Calculations on rhombohedral NaBa<sub>4</sub>Lu<sub>3</sub>H<sub>6</sub>O<sub>6</sub> [R-3] with r2SCAN yield a magnetic moment of 0.00 μB/atom. With HSE06, we obtain for tetragonal Ra<sub>2</sub>PbO<sub>4</sub> [I4/mmm] a volume of 18.5 Å³/atom. With r²SCANh, we obtain for rhombohedral Ag<sub>4</sub>Mg<sub>3</sub>TeO<sub>8</sub> [R-3m] a magnetic moment of 0.00 μB/atom. With PBEsol, we obtain for the (11-20) face of rhombohedral Cu<sub>2</sub>Be<sub>3</sub>B [R-3m] a γ<sub>surf</sub> of 1.97 J m-2.